First-principles data

In the lab, Sn (white (β), I41/amd) shows a density of 7.28 g/cm³ (298 K).
Q: What does DFT (PBEsol) give for hexagonal diamond Sn?
A: The lattice constant a is 4.603 Å, the c-axis length is 7.561 Å, the D_calc is 5.683 g/cc, the average nearest-neighbor distance is 2.821 Å and the d_min (non-H atoms only) is 2.821 Å.

Q: What does DFT (r2SCAN) give for orthorhombic MgZnSiO4 (Imma, #74)?
A: The lattice constant a is 5.694 Å, the unit cell dimension b is 5.774 Å, the c-axis length is 8.100 Å, the D_calc is 4.533 g/cc, the average nearest-neighbor distance is 1.781 Å and the Mg–neighbour distance averaged over the 6 closest atoms is 2.070 Å.

Task: estimate the DFT (PBE) result for a silver-for-gold substitution (next to 2 Au, 3 In and 4 Sn) in orthorhombic Au4In3Sn (Pmm2, #25) (dopant: Ag, 6.25%).
Answer: lattice constant a 3.760 Å, unit cell dimension b 4.376 Å, c-axis length 10.74 Å, ⟨dNN⟩ (dopant site, 9-fold coordination) 2.988 Å and volume change per atom -0.131 %

Q: What does DFT (PBE) give for tetragonal NaLaBiI (P4/mmm, #123)?
A: The lattice constant a is 4.656 Å and the c-axis length is 6.692 Å.